First-principles data

hexagonal Zr$_3$Co$_2$IrGa$_3$ (P-62m) was studied in DFT-r2SCAN, where its computed VBM–CBM gap equals 0.00 eV.